compound & symmetry & functional & result \\
\hline
MoSi2-type Hf$_{2}$Cu & - & DFT (r2SCAN) & electronic density of states near the Fermi level (within about 0.2 eV) 0.456 states/eV per atom; average v$_{F}$ 3.883 10⁵ m/s \\
hexagonal CoPdGe & P$\bar{6}$2m & DFT (LDA) & electronic density of states near the Fermi level (within about 0.2 eV) 1.036 states/eV per atom; near-E$_{F}$ spin polarization -42.36 %; largest local magnetic moment (spin contribution) 0.499 Bohr magnetons \\
rhombohedral TaMoN & R3m & PET-OMAD-S (machine-learned potential) & formation energy -0.67 eV/atom \\
Al2AsGaInP2Sb & No. 6 & HSE06@PBE & calculated smallest direct gap 0.942 eV \\